PBE0-D3(BJ)//ωB97X-D3(BJ) run on dissociative electron attachment to gas-phase Rh(CO)(PF3) forming PF3⁻ and Rh(CO) (remark: not checked against measurements) finished: thermochemical threshold energy at 0 K = 1.82 eV
B2GP-PLYP-D3(BJ)//ωB97X-D3(BJ) run on gas-phase ion-pair formation e⁻ + SnH2(NH2) → SnH2⁺ (as loosely held pieces) + NH2⁻ + e⁻ (remark: not checked against measurements) finished: thermochemical threshold energy at 0 K = 9.03 eV